Formula  Symmetry  Case  measured  Theory  Remark  Calculated direct gap Eg,dir [eV]
Zr2HfO6  #139  -  -  BLYP  -  3.517
Bi3SbSe2Te4  -  nanosheet, +1.5% biaxial strain in its plane  -  PBEsol  -  1.064
Mg4As2BrCl  #10  -  -  HSE06@PBE  doubtful: the cell's symmetry or starting geometry may have kept it from a lower structure  1.370
Al4P2AsSb  #160  -  -  r2SCAN0  -  2.222
MgCd2ZnS4  R3m  -  -  LAK  -  2.458
ScAlN2  #156  on the lattice of ScGaN2  -  LDA  -  3.073
tetragonal chalcocite (copper(I) sulfide)  -  +0.5% uniaxial strain along [110]  Cu2S (γ): smallest direct gap 1.83 eV (film, 300 K, transmission and reflection)  PBE0  -  2.573
BiSbS3  -  nanosheet  -  HSE06  -  1.687
zinc-blende AlAs  F-43m  at 2 GPa  AlAs (zincblende, F-43m) at ambient pressure: smallest direct gap 2.95 eV (300 K)  B3PW91  -  3.524
Cd6SeTe5  #156  -  -  mBJ  -  1.570
Hf2IrAgSn2  #160  -0.8% uniaxial strain along [1-100]  -  LDA  -  1.228
Zn2Ta2O7  #12  -  -  PBE  -  3.526
α-BiB3O6  C2  -1.6% uniaxial strain along [001]  -  HSE06  -  5.761
ScCd2InO5  P63/mmc  -  -  PBE0  -  3.038
ZrTi3O8  P3m1  -  -  LDA  -  3.334
Mg2CdZnO4  #156  at 6 GPa  -  GW (G0W0 from PBEsol)  -  2.241